| compound | case | method | remark | C_Q(⁶⁷Zn) [MHz] |
|---|---|---|---|---|
| amorphous InGaZnO4 | Zn atom (bonded to 6 O; to 5 O without the defect; 3.24 Å from the defect) at an O vacancy (charge 0; the missing O was bonded to 1 In, 1 Ga and 2 Zn; nearest metals Ga at 1.7 Å, Zn at 1.8 Å, Zn at 2.3 Å, In at 2.4 Å and Zn at 3.2 Å) | LAK on r2SCAN geometries | such values missed their lab check; a learned potential made the glass | -5.5 |